Calculated properties

compound	symmetry	system	theory	remark	result
tetragonal ZrO₂ in P42/nmc with Y at 6.25% of the cation sites, compensating O vacancies at 1.56% and non-compensating O vacancies at 1.56% of the O sites	-	fully relaxed, single Zr₃₀Y₂O₆₂ SQS	r2SCAN+rVV10	-	effective coordination number of Y 7.8; mean bond length of Y 2.317 Å; effective coordination number of Zr 6.7; mean bond length of Zr 2.157 Å; effective coordination number of O 3.4; mean bond length of O 2.165 Å
pristine α-Al₂O₃(0001)	-	ordered monolayer of the thiol C12H23F3S (R-SH → RS* + H*, R = 12,12,12-trifluorododecyl, H* on a surface anion), 3-molecule cell, 3.83 molecules/nm²	BEEF-vdW on rev-vdW-DF2 geometries	not checked against measurements; includes a rearrangement of the surface; a surface atom has sunk, which raises the work function, and another form may be as low	reaction energy per molecule (from the uncoated surface and the gas, negative if favourable) -1.87 eV
gaseous AlMe(iBu)	-	name: isobutyl(methyl)aluminium	B2GP-PLYP-D3(BJ)//ωB97X-D3(BJ)	-	adiabatic ionization energy 5.79 eV
am-InGaZnO₄ with a surface OH concentration of 6.9 per nm²	-	surface Zn atom (bonded to 3 O, and to F of the adsorbate; 1.2 Å below the adsorbate-free surface's top heavy atom) beside reacted MoF6 (turned into F6MoO (with O from the slab, on In and Zn)), 0.86 nm⁻² coverage	PBEsol ΔSCF on r2SCAN+rVV10 geometries	its lab check passed, but had no case like this; one small patch, and a learned potential made the glass; the surface is metastable, as it has a lower form; its calibration, in a metal, may not carry over; other products may be lower	core-level Zn 2p3/2 binding energy (from the vacuum level of the adsorbate-free surface, calibrated to one measured line) 1026.79 eV
AlN	P63mc	ordered alloy with Sc on 1 of 8 Al sites, wurtzite structure, neutral Al7ScN8 cell of symmetry P3m1, in shear on (10-10) along [-12-10], other stresses relaxed	r²SCAN	-	distance between the Al-N neighbours that the load stretches most (at 17.5% shear strain) 1.979 Å; distance between the Al-N neighbours that the load stretches most (at 21% shear strain) 1.999 Å; distance between the Al-N neighbours that the load stretches most (at 24.5% shear strain) 2.024 Å
δ′-Ti2N	I41/amd	r2SCAN structure	HSE06 + Boltzmann transport with a constant relaxation time	the same calculation in r2SCAN missed its lab check on Hall coefficients for a constant mean free path; the mean Hall coefficient's sign depends on the scattering that is assumed	ordinary weak-field Hall coefficient at 295 K (negative if electron-like) (field along a) -2.79 ×10⁻¹⁰ m³/C; ordinary weak-field Hall coefficient at 295 K (negative if electron-like) (field along c) -0.437 ×10⁻¹⁰ m³/C; ordinary weak-field Hall coefficient at 295 K (negative if electron-like) (averaged over directions) -2.00 ×10⁻¹⁰ m³/C
otherwise H-saturated Si(110) surface	-	band of the Si-H stretch of SiH2 bonded to two Si (2 modes per cell) at the reacting site after the step Si2H6(g) → Si2H5* + H* (at two bonded surface atoms (bare Si and bare Si)), 1.3 nm² supercell	r2SCAN+rVV10	not checked against measurements; this method's intensities are noisy on Si and Ge, and weak ones by twofold or more; the product may have lower forms	infrared intensity (per cell, field normal to the surface) 8.1 km/mol
gaseous WCl4(PMe3)	-	name: tetrachloro(trimethylphosphine)tungsten	ωB97M-V//ωB97X-D3(BJ)	not checked against measurements	adiabatic ionization energy 7.52 eV